{"formula": "K2ClBr", "sg": "R-3m", "case": "-3% biaxial strain in the (0001) plane", "xc": "DFT-PBEsol", "lowest zone-centre optic mode frequency (negative when imaginary) [cm⁻¹]": 88.80, "mean clamped-ion dielectric constant": 2.547}
{"formula": "ZnPbS₂", "sg": "R3̄m", "xc": "DFT (LDA)", "lowest zone-centre optic mode frequency (negative when imaginary) [cm⁻¹]": 84.92}
{"formula": "HgCd3S2Se2", "sg": "P3m1", "xc": "SevenNet-l3i5+D3(BJ) (machine-learned potential)", "lowest zone-centre optic mode frequency (negative when imaginary) [cm⁻¹]": 22.40}
{"formula": "La₂CsCAs", "sg": "P4mm", "xc": "DFT-PBEsol", "lowest zone-centre optic mode frequency (negative when imaginary) [cm⁻¹]": -309.0}
{"formula": "Hf₂NP", "sg": "R3̄m", "xc": "PET-OMat-S (machine-learned potential)", "lowest zone-centre optic mode frequency (negative when imaginary) [cm⁻¹]": 110.3}
{"formula": "barium chloride", "sg": "P6̄2m", "case": "-1.5% strain applied along the [112̄0] axis", "xc": "DFT-PBEsol", "lowest zone-centre optic mode frequency (negative when imaginary) [cm⁻¹]": 41.80}
{"formula": "ordered Ge₀.₇₅Si₀.₂₅", "sg": "P6₃mc", "xc": "PET-OMat-S (machine-learned potential)", "lowest zone-centre optic mode frequency (negative when imaginary) [cm⁻¹]": 52.51}
{"formula": "ordered Sn₀.₃₇₅Ge₀.₆₂₅", "sg": "P3m1", "case": "pressure: 2 GPa", "xc": "GFN1-xTB (tight binding)", "lowest zone-centre optic mode frequency (negative when imaginary) [cm⁻¹]": 10.94}